Computed values

We ran DFT-LDA on trigonal RuCoNiSi6 in P3m1, #156 (+1.5% equibiaxial strain in (0001), other strain components zero) and found that its DOS within ~0.2 eV of EF is 0.354 states/eV per atom. We ran PBE+D3(BJ) on TiReS4 in P-3m1 (remark: doubtful) and found that its DOS within ~0.4 eV of EF is 0.521 states/eV per atom and its spin polarization near EF is 12.37 %. We ran SevenNet-l3i5 (machine-learned potential) on hexagonal CaCdGeP2 in P63mc, #186 (+1% [11-20] uniaxial strain) (remark: without LO-TO splitting) and found that its ω_max(Γ) is 265 cm-1. We ran DFT (PBEsol) on rhombohedral Fe2Co4PbSi in R-3m, #166 (biaxially strained by -0.5% in the (0001) plane) and found that its DOS within ~0.2 eV of EF is 0.633 states/eV per atom, its spin polarization near EF is -23.93 % and its maximum spin magnetic moment on a single atom is 2.716 μB.